First-principles data

r2SCAN predicts that Sn2Fe (Fmmm) has a net magnetic moment of 0.00 μB/atom.
LDA gives SnO (Pmn2_1) (+1.2% biaxial strain in the (010) plane) a computed smallest direct gap of 1.980 eV. Experiment gives unstrained SnO (P4/nmm) a smallest direct gap of 2.27 eV.